Computed values

With r²SCAN, we obtain for Sr3Mo2N6 (Imm2) a first-neighbor distance r(Mo–N) of 1.79 Å and a first-neighbor distance r(Sr–N) of 2.58 Å.
Calculations on Ag2MnTeO6 (R3) with r²SCAN+U yield a constant-volume specific heat (Cv, 298 K) of 0.389 kJ/(kg K).